formula; system; functional; remark; Zr 3d5/2 core ionization energy (relative to the vacuum level of the surface with no adsorbate, calibrated using one experimental peak) [eV]
hydroxylated monoclinic ZrO2(-111), with 4.5 bridging OH per nm²; "Zr atom (in C3H9NOZr; bonded to N and O, and to 3 O of the surface) of the adsorbed product of the step (O)2Zr(NEtMe)2* + H2O → (O)2Zr(NEtMe)(OH)* + HNEtMe (earlier: Zr(NEtMe)4 binds at O-H and loses NEtMe as HNEtMe, then the grafted group loses NEtMe as HNEtMe to another O-H), coverage 0.75 per nm²"; r2SCAN ΔSCF on r2SCAN+rVV10 geometries; "its lab check passed, but had no case like this; its calibration, in a metal, may not carry over; the product may have lower forms; less sure for a transition metal in a compound"; 185.40